Computed values

Q: What does GAM give for stannite Cu₂CdGeTe₄ (+2% strain applied along the [001] axis)?
A: The energy relative to the unstrained cell is 1.112 meV/atom and the uniaxial stress, positive in tension is 0.634 GPa.

Task: estimate the GGA-PBEsol result for Mg₂AlBiO₆ (R3) (under biaxial strain of +1.6% in the (0001) plane).
Answer: energy relative to the unstrained cell 5.260 meV/atom and mean in-plane stress, positive in tension 5.227 GPa

Task: estimate the GGA-PBEsol result for HfFe₆Ge₆ (P6/mmm) (under biaxial strain of -1.6% in the (10-10) plane) (remark: doubtful).
Answer: energy relative to the unstrained cell 8.029 meV/atom

Task: estimate the PET-OMAD-S (machine-learned potential) result for perovskite cadmium titanate (Pnma) (-0.8% strain applied along the [001] axis).
Answer: energy relative to the unstrained cell 0.488 meV/atom and uniaxial stress, positive in tension -1.804 GPa

Q: What does PET-MAD-S 1.6 (machine-learned potential) give for Ge₆Si₃C (R3m) (under biaxial strain of -1.2% in the (0001) plane)?
A: The energy relative to the unstrained cell is 3.242 meV/atom and the mean in-plane stress, positive in tension is -2.266 GPa.

Q: What does r²SCAN give for Pb₃Mg₃SSe₅ (P3m1) (+1.5% [0001]/[1-100] shear strain)?
A: The energy relative to the unstrained cell is 0.705 meV/atom and the shear stress is 0.619 GPa.

Task: estimate the r²SCAN result for SnSi₄ (I-4m2) (under biaxial strain of -1% in the (001) plane).
Answer: energy relative to the unstrained cell 2.178 meV/atom and mean in-plane stress, positive in tension -1.560 GPa

Task: estimate the GGA-PBEsol result for HfAu₅Zn₄ (P4/mmm) (under biaxial strain of -2% in the (001) plane) (remark: doubtful).
Answer: energy relative to the unstrained cell 4.252 meV/atom